rhombohedral NaRhBr$_{6}$ in R$\bar{3}$ by PBEsol → min. optical phonon freq. at Γ (imag. as negative) 54.04 cm-1
orthorhombic MgPb$_{2}$Sn$_{2}$Se$_{5}$ in Imm2 by PBEsol → average volume per atom 26 Å³ per atom
orthorhombic Fe$_{5}$Pt in Cmmm by LDA → total magnetic moment per atom 2.3 μ_B/atom
hexagonal Mo$_{2}$BP in P6$_{3}$/mmc by PBEsol → intrinsic resistivity at 300 K 40 μΩ-cm